one Si atom replacing C in the vicinity of the SiO2/4H-SiC(1-100) interface, 4-fold Si-coordinated site in 4H-SiC, 2.1 Å away from interface 2 by HISS (remark: one site in one model; includes a wider rearrangement of the stack; its depth differs with its charge; the same calculation in HSE06 missed its lab check) → position of the +2/0 charge transition level relative to the valence-band maximum of 4H-SiC 0.97 eV